Computed values

Task: estimate the rev-vdW-DF2 result for CH3CH2OH* → CH2CH2OH* + H* on Ir(111) at an hfac precoverage of 1.9 nm⁻² (1.61 nm² cell, hfac: hexafluoroacetylacetonate) (remark: this method missed its lab check on clean surfaces' barriers; any barrier to entering the layer is left out).
Answer: transition-state energy relative to the gas-phase reactant -0.41 eV